Computed values

TaPd2Au6 (C2/m) by DFT (r2SCAN) => magnitude of C_Q(Pd) 78.2 MHz, highest NQR transition frequency for Pd 22.4 MHz
RbGaSiO₄ (P31c) by DFT (r2SCAN) => magnitude of C_Q(Ga) 7.57 MHz, highest NQR transition frequency for Ga 3.79 MHz, EFG V_zz (Si) 0.23 ×10²¹ V/m², quadrupole asymmetry parameter for silicon 0.00
Rb₂GdYS₄ (P3̄m1) by r2SCAN+rVV10 => magnitude of C_Q(Gd) 135 MHz, highest NQR transition frequency for Gd 67.4 MHz, EFG V_zz (Y) 2.37 ×10²¹ V/m², quadrupole asymmetry parameter for yttrium 0.00
C₆H₈N₂O₂ (P2₁/c) by r2SCAN+rVV10 => magnitude of C_Q(N) 1.75 MHz, highest NQR transition frequency for N 1.48 MHz